Simulation summary

crystal & symmetry & case & method & largest shift of a host atom [Å] \\
\hline
rhombohedral indium cobalt fluoride InCoF$_6$ & R-3 & neutral In self-interstitial (In$_{\mathrm{i}}$), simulation box of 32 atoms & r²SCAN & 2.985 \\